DFT results

a-In–Ga–Zn–O with cation ratio In:Ga:Zn = 10:1:1, In atom (bonded to 6 O at 2.11 to 2.52 Å), defect-free quenched configuration #5 by r²SCAN (remark: such values missed their lab check, which had only other elements; a learned potential made the glass) -> C_Q(¹¹⁵In) 195 MHz, EFG asymmetry parameter η 0.81
gaseous La(NCO)2, name: bis(isocyanato)lanthanum by ωB97M-V//ωB97X-D3(BJ) (remark: not checked against measurements) -> electron affinity (adiabatic) 1.38 eV
antiferrodistortive O3SrTi, Cr on the Ti site, charge +1, spin 1/2, about C1 symmetry, nucleus: Ti with 6 O at 1.83 to 2.09 Å, 3.94 Å from the atom with the most spin by r2SCAN on HSE06 geometries (remark: some of the distortion may be the host's own) -> Voronoi spin population of the atom 0.002 electrons
GaP (F-43m) with C replacing 1.56% of the P atoms (3.9×10²⁰ cm⁻³), periodic charge-neutral doping, pristine r2SCAN lattice constants, SOC not included by TASK on r2SCAN geometries (remark: the same calculation in HSE06 missed its lab check) -> hole Drude effective mass 0.430 m0, ω_p (unscreened) 1.11 eV